Calculated properties

Y5Ge3C (P63/mcm), r2SCAN structure; r2SCAN + SOC + Boltzmann transport with a constant mean free path (remark: the same calculation in r2SCAN missed its lab check; so anisotropic that a polycrystal's value can lie far from the mean); effective carrier density derived from the magnitude of the averaged Hall coefficient at 295 K: 0.939 ×10²² cm⁻³; 295 K Hall mobility per nm of MFP: 2.10 cm2/V·s
rock-salt ZrN (Fm-3m), r2SCAN structure; LAK + Boltzmann transport with a constant mean free path (remark: the same calculation in r2SCAN missed its lab check); effective carrier density derived from the magnitude of the averaged Hall coefficient at 295 K: 5.03 ×10²² cm⁻³; 295 K Hall mobility per nm of MFP: 1.85 cm2/V·s
B2 CaCd (Pm3̄m), r2SCAN structure; r2SCAN + Boltzmann transport with a constant mean free path (remark: this method missed its lab check; the bands' parts of the mean Hall coefficient nearly cancel, so unequal scattering could change even its sign); effective carrier density derived from the magnitude of the averaged Hall coefficient at 295 K: 13.3 ×10²² cm⁻³; 295 K Hall mobility per nm of MFP: 0.444 cm2/V·s
Ag₂ScAl (Fm3̄m), r2SCAN structure; r2SCAN + Boltzmann transport with a constant mean free path (remark: this method missed its lab check); effective carrier density derived from the magnitude of the averaged Hall coefficient at 295 K: 2.22 ×10²² cm⁻³; 295 K Hall mobility per nm of MFP: 1.99 cm2/V·s
MgAg₂In (Fm3̄m), r2SCAN structure; r2SCAN + SOC + Boltzmann transport with a constant mean free path (remark: the same calculation in r2SCAN missed its lab check; the lattice has imaginary phonons at 295 K in one or more functionals); effective carrier density derived from the magnitude of the averaged Hall coefficient at 295 K: 2.64 ×10²² cm⁻³; 295 K Hall mobility per nm of MFP: 1.94 cm2/V·s
NiHg₄ (Im3̄m), r2SCAN structure; PBEsol + Boltzmann transport with a constant mean free path (remark: the same calculation in r2SCAN missed its lab check); effective carrier density derived from the magnitude of the averaged Hall coefficient at 295 K: 0.935 ×10²² cm⁻³; 295 K Hall mobility per nm of MFP: 2.70 cm2/V·s
Nb₃Al₂N (P4₁32), r2SCAN structure; LAK + Boltzmann transport with a constant mean free path (remark: the same calculation in r2SCAN missed its lab check); effective carrier density derived from the magnitude of the averaged Hall coefficient at 295 K: 0.389 ×10²² cm⁻³; 295 K Hall mobility per nm of MFP: 3.97 cm2/V·s
Cs5Cd2Tl11 (Amm2), r2SCAN structure, axes a < c < b; r2SCAN + Boltzmann transport with a constant mean free path (remark: this method missed its lab check; so anisotropic that a polycrystal's value can lie far from the mean); effective carrier density derived from the magnitude of the averaged Hall coefficient at 295 K: 0.0691 ×10²² cm⁻³; 295 K Hall mobility per nm of MFP: 14.4 cm2/V·s
Li₂CdPb (F4̄3m), r2SCAN structure; HSE06 + Boltzmann transport with a constant mean free path (remark: the same calculation in r2SCAN missed its lab check; the lattice has imaginary phonons at 295 K in one or more functionals); effective carrier density derived from the magnitude of the averaged Hall coefficient at 295 K: 0.513 ×10²² cm⁻³; 295 K Hall mobility per nm of MFP: 2.36 cm2/V·s
RhSn₂ (I4/mcm), r2SCAN structure; HSE06 + Boltzmann transport with a constant mean free path (remark: the same calculation in r2SCAN missed its lab check); effective carrier density derived from the magnitude of the averaged Hall coefficient at 295 K: 3.11 ×10²² cm⁻³; 295 K Hall mobility per nm of MFP: 1.34 cm2/V·s
TaNiP2 (Pnma), r2SCAN structure, axes b < a < c; PBEsol + Boltzmann transport with a constant mean free path (remark: the same calculation in r2SCAN missed its lab check); effective carrier density derived from the magnitude of the averaged Hall coefficient at 295 K: 1.16 ×10²² cm⁻³; 295 K Hall mobility per nm of MFP: 2.17 cm2/V·s
Zr3AlN (Cmcm), r2SCAN structure, axes a < c < b; LAK + Boltzmann transport with a constant mean free path (remark: the same calculation in r2SCAN missed its lab check; so anisotropic that a polycrystal's value can lie far from the mean); effective carrier density derived from the magnitude of the averaged Hall coefficient at 295 K: 1.15 ×10²² cm⁻³; 295 K Hall mobility per nm of MFP: 3.39 cm2/V·s
m-Ni₄B₃, r2SCAN structure, axes b < a < c; PBEsol + Boltzmann transport with a constant mean free path (remark: the same calculation in r2SCAN missed its lab check); effective carrier density derived from the magnitude of the averaged Hall coefficient at 295 K: 5.34 ×10²² cm⁻³; 295 K Hall mobility per nm of MFP: 0.724 cm2/V·s
α-Ta2C (P-3m1), r2SCAN structure; HSE06 + Boltzmann transport with a constant mean free path (remark: the same calculation in r2SCAN missed its lab check); effective carrier density derived from the magnitude of the averaged Hall coefficient at 295 K: 0.488 ×10²² cm⁻³; 295 K Hall mobility per nm of MFP: 5.94 cm2/V·s
MoPt2 (Immm), r2SCAN structure, axes a < b < c; r2SCAN + Boltzmann transport with a constant mean free path (remark: this method missed its lab check; the lattice has imaginary phonons at 295 K in one or more functionals; so anisotropic that a polycrystal's value can lie far from the mean); effective carrier density derived from the magnitude of the averaged Hall coefficient at 295 K: 5.94 ×10²² cm⁻³; 295 K Hall mobility per nm of MFP: 1.25 cm2/V·s
BaNiSn₃ (I4mm), r2SCAN structure; r2SCAN + Boltzmann transport with a constant mean free path (remark: this method missed its lab check; the bands' parts of the mean Hall coefficient nearly cancel, so unequal scattering could change even its sign); effective carrier density derived from the magnitude of the averaged Hall coefficient at 295 K: 3.28 ×10²² cm⁻³; 295 K Hall mobility per nm of MFP: 0.963 cm2/V·s